DFT results

r²SCAN+rVV10 run on Bi2TeSe2 (space group R3m, rhombohedral) finished: shear modulus μ = 20 GPa, elastic modulus (E) = 49 GPa
r²SCAN+rVV10 run on Zr5CuSb3 (space group P6_3/mcm, hexagonal) finished: shear modulus μ = 77 GPa, elastic modulus (E) = 192 GPa
r²SCAN+U+rVV10 run on Na2Ni3O5 (space group P-1, triclinic) finished: shear modulus μ = 94 GPa, elastic modulus (E) = 233 GPa
DFT-PBEsol run on Fe9Co7 (space group Pm-3m, cubic) finished: shear modulus μ = 108 GPa, elastic modulus (E) = 279 GPa